First-principles data

| crystal | symmetry | case | functional | remark | trap level E$_{t}$ − E$_{v}$ (2+/+) [eV] | trap depth E$_{c}$ − E$_{t}$ (2+/+) [eV] | trap level E$_{t}$ − E$_{v}$ (+/0) [eV] | trap depth E$_{c}$ − E$_{t}$ (+/0) [eV] | trap level E$_{t}$ − E$_{v}$ (0/-) [eV] | trap depth E$_{c}$ − E$_{t}$ (0/-) [eV] |
|---|---|---|---|---|---|---|---|---|---|---|
| Pb2ZrTiO6 | R3m | Ir on Ti's site | r2SCAN with HSE06 band edges | spin-orbit coupling matters here, and is left out; less sure for a partly filled d or f shell; the host's gap is unsure | 1.15 | 2.73 | 1.48 | 2.40 | 1.81 | 2.07 |